Q: What does TASK give for interstitial H near the interface of SiO2 on Si0.5Ge0.5(001) strained to Si (1.8 Å into the amorphous SiO2 from interface 1, bonded to 1 Si at charge +1, bonded to 1 Si at charge -1) (remark: one site in one model; the same calculation in HSE06 missed its lab check)?
A: The thermodynamic charge transition level ε(0/-1) referenced to the Si0.5Ge0.5 valence band maximum is 0.15 eV.